* elementary step MoF6(ads) + SiI3(ads) → MoF5(ads) + SiFI3(ads) on Si-terminated hexagonal MoSi2(10-11): RPBE//rev-vdW-DF2 (remark: this method puts whole depositions too far uphill; the surface itself rearranges; an adsorbate has partly split) ΔE_rxn (species adsorbed separately) -0.14 eV
* α-cristobalite SiO2(101) with a surface NH2 density of 4.9 nm⁻², etch step (*O)3Si(NH2) + HF(g) + HF(g) → (*O)2SiF(NH2) + *OH + HF(g) (HF breaking the Si-O back bond, with a second HF as the proton's relay), 1.63 nm² cell: r2SCAN+rVV10 (remark: the surface is metastable, as it has a lower form) equilibrium length of the product's new Si-F bond 1.58 angstrom, equilibrium length of the product's new O-H bond 0.97 angstrom
* bulk AlP (F-43m) in which 3.12% of the phosphorus sites are occupied by silicon (impurity density 7.6×10²⁰ cm⁻³), periodic array of neutral dopants, at the undoped r2SCAN lattice, site symmetry -43m, no spin-orbit coupling: TASK on r2SCAN geometries (remark: not checked against measurements; another form is close in energy, and other methods may prefer it; its carriers are neither clearly free nor bound; the valence band edge is ill-defined) theoretical mean energy of the minority-spin Si p level in the gap above the valence band edge 0.14 eV, theoretical lower edge of the minority-spin Si p in-gap level relative to the valence band maximum 0.00 eV, theoretical upper edge of the minority-spin silicon p level in the band gap above the valence-band maximum 0.34 eV, occupation of the in-gap Si p level in the minority-spin channel 91 %, Si weight of the minority-spin Si p gap level 27 %
* V_O + Cl near the interface of a-Al2O3 on a-SiO2, 0.6 Å into the amorphous Al2O3 from interface 1: HSE06 (remark: one site in one model; a lower structure may be missing; not checked against measurements) Cl binding energy with EF at the valence band edge of a-Al2O3 (free-atom reference, positive = bound) 0.87 eV
* amorphous In2O3, In atom (with a share of the trapped electrons; neighbours O at 2.15, 2.15, 2.18, 2.21 and 2.45 Å; nearest metal In at 2.86 Å; 2.67 Å from the defect) at interstitial H (charge -1; as a hydroxyl; nearest metals In at 2.4 Å, In at 2.5 Å, In at 2.7 Å, In at 2.9 Å and In at 2.9 Å): r2SCAN (remark: not checked against measurements; a learned potential made the glass; it may ionize in a larger cell; metals trap two of the electrons, and in HSE06 such forms are almost never as stable as charge +1; includes a lasting rearrangement of the glass; without the cell's charged background, about 0.2 eV higher per unit of positive charge; with the core hole its sign may differ) initial-state In 1s binding energy relative to the average for indium in the defect-free film -0.02 eV, initial-state In 1s core-level binding energy shift relative to the same atom in the defect-free structure 0.18 eV
* gaseous WCl5(NEt2), name: pentachloro(diethylamido)tungsten: ωB97X-D3(BJ) zero-point energy 4.031 eV
* single adatom of Co on Mo(110) with one quarter of its top-layer sites taken by Pb: RPBE (remark: the same calculation in r2SCAN+rVV10 missed its lab check on metal adatoms; the adatom is metastable, as it's lower once it enters or rearranges the surface; the added element's arrangement is assumed) ΔE_ads from the free atom (negative = exothermic) -3.403 eV
* AlN, substitutional Pd impurity at the Al site, net spin 2 μB at charge +1 and 3 μB at charge 0: DD-r2SCAN (+/0) thermodynamic transition level above the valence band edge 1.46 eV, (+/0) thermodynamic transition level below the conduction band edge 5.18 eV
* anatase (TiO2), substitutional vanadium impurity at the Ti site, charge +2, spin 1/2, about C1 symmetry: PBEsol on HSE06 geometries (remark: a lower, rearranged state exists) total spin-up minus spin-down population of the O atoms 1.07 electrons, total spin-up minus spin-down population of the Ti atoms -0.05 electrons, total spin-up minus spin-down population of the V atoms -0.02 electrons
* zinc-blende GaP (space group F-43m), Ga on P's site, charge -1, spin 1/2, about Cs symmetry, nucleus: Ga with 4 Ga at 2.35 to 2.52 Å, part of the defect and with the most spin: HSE06 (remark: the isotropic part lacks core polarization) isotropic hyperfine parameter a(⁶⁹Ga) -65.9 MHz, b(⁶⁹Ga) (axial hf term, A∥ = a + 2b) 86.0 MHz
* ordered GeSe0.75S0.25 (space group P-1, triclinic), substitutional P impurity at the Ge site, an ordered alloy, on the 2i site with 1 S + 2 Se neighbours at a mean 2.53 Å: DD-RSH-CAM (remark: this method missed its lab check) (+/−) thermodynamic transition level above the valence band edge 0.90 eV, (+/−) thermodynamic transition level below the conduction band edge 0.51 eV
* bare Ta(110), surface Ta atom (bonded to 10 Ta, and to 3 C of the adsorbate; 0.1 Å below the adsorbate-free surface's top heavy atom) beside reacted hexafluorobutadiene (split into 4 × F (on Ta) and C4F2 (on Ta)), coverage 0.81 per nm²: r2SCAN+rVV10 (remark: other products may be lower) smallest bonded Ta–Ta distance 2.76 angstrom, Ta-Ta bond length (max) 3.43 angstrom, d_min(Ta_surf–C_ads) 2.21 angstrom, length of the longest tantalum–carbon bond to the adsorbed species 2.34 angstrom
* 4H-SiC, substitutional Ge impurity at the Si site next to a substitutional Al impurity at the Si site, 4H polytype, charge 0, spin 1/2, on the hexagonal site of Si and the hexagonal site of Si, about C1 symmetry, nucleus: Ge with 4 C at 1.95 to 1.98 Å, part of the defect, 4.84 Å from the atom with the most spin: HSE06 (remark: probably depends on the cell's size) ⁷³Ge quadrupolar coupling constant -15.2 MHz, quadrupole asymmetry parameter 0.17, spin-up minus spin-down electron count in the atom's Voronoi cell 0.009 electrons, local s-channel spin population (PAW-sphere projection) -0.003 electrons, atomic p spin population ρp (PAW sphere) 0.011 electrons, d-orbital spin population in the atom's PAW sphere 0.006 electrons
* amorphous InGaZnO_x (In/Ga/Zn molar ratio 3/1/1), In atom (bonded to 5 O; 2.75 Å from the defect) at an O vacancy (charge +2; the missing O was bonded to 3 In and 1 Zn; nearest metals In at 2.2 Å, In at 2.4 Å, Zn at 2.7 Å, In at 2.7 Å and Zn at 2.9 Å): HSE06 on r2SCAN geometries (remark: such values missed their lab check, which had only other elements; a learned potential made the glass) indium-115 quadrupolar coupling C_Q -289 MHz
* reaction CH3OH* → CH3* + OH* on Ir(211) precovered with 1.6 (MeCp) per nm², 1.82 nm² cell: harmonic transition-state theory on RPBE//rev-vdW-DF2 (remark: a lower path, on which other bonds change too, may exist) log10 of the rate constant of the forward reaction in s⁻¹ at 200 °C -2.8, log10 of the rate constant of the forward reaction in s⁻¹ at 300 °C -0.1, log10 of the rate constant of the forward reaction in s⁻¹ at 400 °C 1.9, common logarithm of the rate constant of the back reaction in s⁻¹ per site, at 300 °C and unit coverages -10.3, log10(reaction probability per collision from the gas) at 300 °C, site blocking by the layer ignored -16.3
* sinoite (Si2N2O), substitutional Mn impurity at the Si site, charge -1, spin 2, about C1 symmetry, nucleus: Si with 1 O at 1.64 Å and 3 N at 1.68 to 1.74 Å, 3.0 Å from the atom with the most spin: r2SCAN on HSE06 geometries (remark: the isotropic part lacks core polarization) ²⁹Si isotropic hyperfine coupling constant -4.47 MHz, anisotropic part b of the silicon-29 hyperfine interaction (where A∥ = a + 2b) -0.58 MHz